With r²SCAN, we obtain for In5Sn2 (C2/m) (+1% uniaxial strain along [100]) a lattice constant a of 11.04 Å, a lattice constant b of 4.768 Å, a lattice constant c of 7.176 Å, a density of 7.182 g/cm³, a mean distance to the nearest neighbour of 3.270 Å and a shortest distance from Sn to its first shell of neighbours of 3.231 Å.

With r²SCAN, we obtain for orthorhombic LaYAl<sub>2</sub>O<sub>6</sub> (Imm2) (under uniaxial strain of -0.8% in the [100] direction) a lattice constant a of 5.254 Å, a lattice constant b of 7.500 Å, a lattice constant c of 5.323 Å, a density of 5.981 g/cm³, a mean distance to the nearest neighbour of 1.980 Å and a shortest distance from Al to its first shell of neighbours of 1.886 Å.

Calculations on trigonal SnGeSSe<sub>3</sub> (P3m1) ((0001) biaxial strain, ε = +2.4%) with HSE06+D3 yield a lattice constant a of 3.742 Å, a lattice constant c of 24.48 Å, a density of 5.149 g/cm³, a mean distance to the nearest neighbour of 2.606 Å, a shortest distance from S to its first shell of neighbours of 2.514 Å and a longest distance from S to its first shell of neighbours of 2.589 Å.

With r²SCAN, we obtain for monoclinic MgSbTe<sub>2</sub>I (C2/m) a lattice constant a of 14.31 Å, a lattice constant b of 4.263 Å, a lattice constant c of 11.00 Å, a density of 5.226 g/cm³, a mean distance to the nearest neighbour of 2.874 Å and a β of the conventional cell of 90.30 °.

Calculations on orthorhombic InAlPAs (Pmm2) (under uniaxial strain of +3% in the [001] direction) with GGA-PBEsol yield a lattice constant a of 4.028 Å, a lattice constant b of 4.053 Å, a lattice constant c of 5.944 Å, a density of 4.239 g/cm³, a mean distance to the nearest neighbour of 2.459 Å and a shortest distance from In to its first shell of neighbours of 2.553 Å.

With r²SCAN, we obtain for Sr6AlInO2 (Fm-3m) a lattice constant a of 10.38 Å, a density of 4.156 g/cm³, a mean distance to the nearest neighbour of 2.810 Å, a shortest distance from O to its first shell of neighbours of 2.595 Å and a longest distance from O to its first shell of neighbours of 2.595 Å.

With GGA-PBEsol, we obtain for tetragonal strontium titanium oxide (I4/mcm) a lattice constant a of 5.496 Å, a lattice constant c of 7.816 Å, a density of 5.162 g/cm³ and a mean distance to the nearest neighbour of 2.088 Å. When it is measured, a = 5.51, c = 7.798 Å (tetragonal, below 105 K). When SrTiO3 (Pm-3m) is measured, the density is 5.13 g/cm³ (specific gravity).

Calculations on tetragonal CrIr<sub>4</sub> (I4/m) with GGA-PBEsol yield a lattice constant a of 5.990 Å, a lattice constant c of 3.773 Å, a density of 20.14 g/cm³ and a mean distance to the nearest neighbour of 2.638 Å.

With GGA-PBEsol, we obtain for RhCo5Ni4 (P3m1) (-2.25% biaxial strain in the (0001) plane) a lattice constant a of 2.443 Å, a lattice constant c of 20.28 Å, a density of 10.02 g/cm³, a mean distance to the nearest neighbour of 2.429 Å, a shortest distance from Ni to its first shell of neighbours of 2.432 Å and a longest distance from Ni to its first shell of neighbours of 2.596 Å.

With r²SCAN, we obtain for VIrCoGa (F-43m) a lattice constant a of 5.935 Å, a density of 11.81 g/cm³ and a mean distance to the nearest neighbour of 2.570 Å.

Calculations on cubic GeHfO<sub>3</sub> (Pm-3m) (under 9 GPa pressure) with HSE yield a lattice constant a of 4.015 Å, a density of 7.676 g/cm³, a mean distance to the nearest neighbour of 2.174 Å, a shortest distance from Ge to its first shell of neighbours of 2.839 Å, a longest distance from Ge to its first shell of neighbours of 2.839 Å and a change in volume of -4.415 %.

Calculations on rhombohedral Au<sub>2</sub>AgSn<sub>4</sub> (R-3m) (under 3 GPa pressure) with r²SCAN yield a lattice constant a of 4.495 Å, a lattice constant c of 27.82 Å, a density of 9.994 g/cm³, a mean distance to the nearest neighbour of 2.793 Å, a shortest distance from Ag to its first shell of neighbours of 2.758 Å and a longest distance from Ag to its first shell of neighbours of 2.912 Å.

With r²SCAN, we obtain for orthorhombic Fe<sub>4</sub>Co<sub>2</sub>PtNi<sub>3</sub> (Amm2) a lattice constant a of 3.467 Å, a lattice constant b of 3.693 Å, a lattice constant c of 18.28 Å, a density of 10.11 g/cm³, a mean distance to the nearest neighbour of 2.489 Å and a shortest distance from Ni to its first shell of neighbours of 2.460 Å.

With r²SCAN, we obtain for orthorhombic Ba<sub>2</sub>Bi<sub>2</sub>O<sub>7</sub> (Imma) a lattice constant a of 8.023 Å, a lattice constant b of 11.05 Å, a lattice constant c of 8.182 Å, a density of 7.366 g/cm³ and a mean distance to the nearest neighbour of 2.187 Å.

Calculations on orthorhombic TiCu<sub>3</sub>Al<sub>8</sub> (C222) (under 6 GPa pressure) with r²SCAN yield a lattice constant a of 4.914 Å, a lattice constant b of 8.767 Å, a lattice constant c of 8.164 Å, a density of 4.290 g/cm³, a mean distance to the nearest neighbour of 2.504 Å and a shortest distance from Ti to its first shell of neighbours of 2.457 Å.

With r²SCAN, we obtain for tetragonal TiCoNiAl (P4<sub>2</sub>22) a lattice constant a of 5.792 Å, a lattice constant c of 5.895 Å, a density of 6.465 g/cm³ and a mean distance to the nearest neighbour of 2.485 Å.